According to r2SCAN with HSE06's shift, amorphous B60N40 at 2.853 g/cm³ (remark: a learned potential made the glass; this method failed a lab check: refractive index) has an index of refraction at 633 nm of 2.734.
According to r2SCAN with HSE06's shift, glassy Ga0.26Zn0.26Al0.24Sn0.24O1.49 (remark: a learned potential made the glass) has an index of refraction at 633 nm of 1.913.
According to r2SCAN with HSE06's shift, glassy Si0.62La0.17Al0.16Y0.05OxNy (N/(N+O) = 0.4) (remark: a learned potential made the glass) has an index of refraction at 633 nm of 1.874.
At the r2SCAN with HSE06's shift level, glassy Si0.86La0.14OxNy (N/(N+O) = 0.64) (remark: a learned potential made the glass) shows an index of refraction at 633 nm of 1.948.